With PBEsol on HSE06 geometries, we obtain for Zr on Hf's site next to interstitial N in monoclinic HfO2 (P21/c) (charge 0, spin 1/2, about C1 symmetry, nucleus: Hf with 7 O at 2.07 to 2.29 Å and 1 N at 2.21 Å, 2.21 Å from the atom with the most spin) (remark: this charge is never the stable one) a N↑ − N↓ in the atom's Voronoi cell of -0.006 electrons.